{"compound": "La8O4Se3S5", "space_group": "P1", "method": "PBE+D3(BJ)", "remark": "doubtful: it includes the strain energy of another functional's geometry", "formation energy referenced to the P21/c phases of La₂OSe₂ and La₂OS₂ [meV per atom]": 10.86}